First-principles data

rev-vdW-DF2 run on the reaction AlBrI* → AlI* + Br* on Al-terminated D023-ZrAl3(110) finished: breaking Al-Br bond distance at the TS = 3.10 Å, imaginary frequency of the transition state (magnitude, rigid slab) = 58 cm^-1, Bader charge on the adsorbate in the transition state (net) = -0.90 e, zero-point energy correction to the forward activation energy = -0.01 eV
DFT-r2SCAN run on O vacancy decorated with NH near the interface of amorphous Al2O3 on amorphous SiO2, within non-crystalline Al2O3, 0.6 Å from interface no. 1 (remark: one site in one model; a lower structure may be missing; not checked against measurements) finished: E_bind (>0 = bound) relative to free NH•, charge +2 before and after = 2.16 eV, binding energy with respect to a gas-phase NH radical (positive when bound) for EF at the valence band edge of amorphous Al2O3 = 3.02 eV
r²SCAN+rVV10 run on amorphous SiO2 at a free-OH density of 1.4 nm⁻², reaction Si(acac)* + Hacac(g) → Si(acac)2* + H* (on O) at a top Si atom (originally bonded to 4 O), surface unit cell of 1.45 nm² (remark: not checked against measurements; a state may be metastable; another Si also takes a fifth neighbour, which the equation doesn't show; crowded by its periodic images; one patch of a glass that a learned potential made; the site is in a strained three-membered ring; the surface is metastable, as it has a lower form) finished: ligand-uptake reaction energy = -0.66 eV
DFT-HSE06 run on cuprite cuprous oxide, defect pair of hydrogen at an interstitial site and a zinc-on-copper substitution, ground-state structure at each charge state q (remark: the supercell may bias an open shell's anisotropy; it may have changed its form; a charge isn't stable at this strain; not checked against measurements) finished: ΔEf at -2% biaxial strain in the (001) plane, lowest-energy defect orientation, q = -1, EF = E_VBM = -111 meV
rev-vdW-DF2 run on reaction Ru(C2H5)Cp(CO)2* → Ru(C2H5)(CO)2* + (Cp)* on Ru(10-15) precovered with 1.8 (Cp) per nm², 1.69 nm² surface supercell (remark: this method missed its lab check on clean surfaces' barriers; the barrier may be far too high, as the path may not begin at the reactant's lowest pose; DFT didn't follow the whole path; it binds differently on the clean surface; the clean surface's value is doubtful) finished: transition-state destabilisation relative to the clean surface, both energies referenced to the gas (positive = less stable) = 0.99 eV
r²SCAN with half a core hole run on amorphous InGaZnO_x (In/Ga/Zn molar ratio 1/4/1), O atom (neighbours Ga at 1.80 Å (which has 3 O), Ga at 1.95 Å (5 O), Zn at 1.95 Å (4 O); 2.7 Å from the defect) at an O vacancy (charge +2; the missing O was bonded to 1 In, 1 Ga and 1 Zn; nearest metals Ga at 2.4 Å, Zn at 2.6 Å, In at 2.6 Å, Ga at 2.8 Å and Ga at 2.9 Å), broadened by 1 eV, energy scale aligned to the experimental peak of ZnO (remark: such values missed their lab check; a learned potential made the glass) finished: O K-edge absorption onset at a cross section of 0.25 Mb = 531.61 eV, normalized first moment of the O K-edge XAS spectrum over 528–548 eV = 539.01 eV, oxygen K-edge absorption peak energy (1st of 4 peaks) = 533.5 eV, hν at the 2nd of 4 O K-edge absorption maxima = 535.3 eV, energy of the 3rd of 4 absorption maxima at the oxygen K edge = 539.4 eV, O K-edge XAS peak position (4th of 4 peaks) = 547.1 eV
one-shot HSE06 on r²SCAN+rVV10 orbitals and geometries run on slab model of the tetragonal Hf0.5Zr0.5O2 (101) surface (P42/nmc, free-standing, 6 cation layers), indexed on a 3.6 × 3.6 × 5.2 Å cell, Hf and Zr in alternate planes, with 2 H2O taken up on each face, doped with 2 La for Hf and 1 O vacancy per 45 Å² cell, dopants in the second cation layer at the face with the higher vacuum level before doping (remark: not checked against measurements; sensitive to the arrangement of H; the k-mesh can miss a band edge) finished: IP (face with the higher vacuum level prior to doping) = 7.60 eV, ionisation energy at the face with the lower vacuum level before doping = 6.69 eV, EA at the face with the higher vacuum level prior to doping = 2.74 eV, electron affinity on the side that had the lower vacuum level in the undoped film = 1.83 eV, computed bandgap (counting any surface states) = 4.86 eV
r²SCAN+rVV10 run on amorphous HfO2 surface model (OH coverage = 6.7 nm⁻²), gain peak (mostly the O-H stretch of weakly hydrogen-bonded OH bonded to two Hf; the higher in wavenumber of 2 such) in the infrared difference spectrum (after less before, reacting groups only, field normal to the surface, 20 cm-1 line width) of the step O-H* + HfCl4 → O-HfCl3* + HCl, 1.2 nm² supercell (remark: not checked against measurements; one small patch, and a learned potential made the glass; the product may have lower forms) finished: gain in integrated IR intensity per cell, taken as that of one line of matching height = 57 km/mol
DFT-PBEsol run on vacancy-mediated diffusion of substitutional S paired with a vacancy on the Al sublattice along the Σ3 (111)[1-10] symmetric tilt boundary of CsCl-type RhAl (remark: not checked against measurements) finished: migration barrier along [1-10] = 1.46 eV, migration barrier along [11-2] = 1.46 eV, minimum migration barrier over directions, relative to the bulk value = -0.66 eV, migration barrier in the easiest direction minus the bulk's, plus the segregation energy = -2.68 eV
DFT-r2SCAN run on amorphous In-Ga-Zn oxide (In:Ga:Zn = 3:2:1), Ga atom (bonded to 4 O; 3.36 Å from the defect) at an O vacancy (charge +2; the missing O was bonded to 3 In; nearest metals In at 2.0 Å, In at 2.3 Å, In at 2.4 Å, Ga at 3.1 Å and Ga at 3.4 Å) (remark: not checked against measurements; a learned potential made the glass; without the cell's charged background, about 0.2 eV higher per unit of positive charge; with the core hole its sign may differ) finished: Ga 1s XPS binding energy shift (initial-state approximation) referenced to the mean of all Ga sites in the defect-free film = -0.04 eV, Ga 1s binding energy shift in the initial-state approximation, relative to the same atom without the defect = 0.23 eV
DFT-HSE06 run on gallium arsenide, defect pair of hydrogen at an interstitial site and a vacancy on the gallium sublattice, ground-state structure at each charge state q (remark: the spin is unsure) finished: (0/−1) charge transition level above the VBM = 0.24 eV, pressure coefficient of the energy separation from the VBM up to the (0/-1) level = -7 meV/GPa, linear pressure coefficient of E_CBM − ε(0/-1) = 125 meV/GPa
LAK on r²SCAN geometries run on amorphous In-Zn-O with In:Zn = 1:2, O atom (neighbours In at 2.10 Å (which has 4 O), Zn at 2.10 Å (4 O), In at 2.14 Å (5 O), In at 2.59 Å (5 O); 2.38 Å from the defect) at an O vacancy with one H 2.4 Å away (charge 0; as H on metal; the missing O was bonded to 2 In and 1 Zn; the metals nearest to the vacant site are In at 1.8 Å, Zn at 1.8 Å, In at 2.4 Å, In at 3.1 Å and Zn at 3.7 Å) (remark: a learned potential made the glass; this form is never the stable one in HSE06) finished: l = 0 component of the spin population in the atom's PAW augmentation sphere = 0.005 electrons, atomic p spin population (PAW sphere) = 0.048 electrons
optB88-vdW//rev-vdW-DF2 run on the reaction SiClF3* → SiF3* + Cl* on Si-terminated tetragonal WSi2(112) precovered with 9.6 F per nm², 1.24 nm² cell (remark: the same calculation in rev-vdW-DF2 missed its lab check on clean surfaces' barriers; the surface itself rearranges; the layer rearranges into a higher form than its reference, and a lower one may exist; an adsorbed state may be short-lived; the barrier may be too high, as the path starts above the reactants' lowest state; may include a further rebuilding of the surface) finished: Ea,rev (from separately adsorbed products) = 1.91 eV
DFT-r2SCAN run on silicon (Fd-3m), ordered alloy formed by replacing 1 out of every 16 Si atoms with N, charge-neutral Si15N cell with R3m symmetry, under [111] uniaxial tensile stress, remaining stresses zero (remark: run without spin, though a magnetic state lies lower at the highest stress; the cell distorts with no load, and only one orientation of that was followed) finished: σ_true (tension, ε = 15%) = 17.2 GPa, σ_true (tension, ε = 17.5%) = 17.7 GPa, σ_true (tension, ε = 20%) = 17.2 GPa
DFT-r2SCAN run on ScAl (Pm-3m), Cd migration by the vacancy mechanism, on Al's site, paired with a vacancy of Al (remark: not checked against measurements) finished: vacancy–solute binding energy, positive for attraction = 0.01 eV
ωB97M-V/SMD//B3LYP-D4 run on wet-etch step in which water cleaves the Ge-O bond of GeF3-OSi(OH)3 (cluster model of Ge silicate), associative pathway in pure water, 3 extra explicit H2O (remark: this method missed its lab check; the change with temperature is unreliable) finished: activation free energy at 80 °C (largest rise from the reactants or any earlier minimum) = 51.9 kJ/mol, log10 of the reaction rate per bond in 1/s from the Eyring equation for pure water at 80 °C = 5.2, activation free energy at 160 °C (largest rise from the reactants or any earlier minimum) = 53.9 kJ/mol, log10 of the reaction rate per bond in 1/s from the Eyring equation for pure water at 160 °C = 6.5